crystal	space group	case	method	atomic spin population (Voronoi partitioning) [electrons]
diamond cubic Si	Fd-3m	Se on Si's site next to a vacancy of Si, charge +1, spin 1/2, about Cs symmetry, nucleus: Si with 4 Si at 2.35 to 2.36 Å, 5.89 Å from the atom with the most spin	PBEsol on HSE06 geometries	0.014